Computed values

[PET-OMat-S (machine-learned potential)] gadolinium palladium aluminum silicide (Gd2PdAl4Si2) (I4/mmm, No. 139) (remark: without LO-TO splitting): highest optical phonon frequency at Γ = 346 cm^-1
[DFT (PBEsol)] ordered Cd0.5Mg0.5Se0.5Te0.5 (R3m, No. 160) (remark: without LO-TO splitting): highest optical phonon frequency at Γ = 246 cm^-1